According to r²SCAN on r²SCAN+rVV10 geometries, a surface Cu atom (bonded to 8 Cu, and to O of the adsorbate; 0.1 Å above the adsorbate-free surface's top heavy atom) beside intact adsorbed HCOOH on pristine copper (100) substrate (surface coverage 0.99 nm⁻²) has a ground-state q$_{Bader}$(Cu) of 0.18 e and a Bader charge on core-ionised Cu, counting the hole's positive charge of 0.67 e.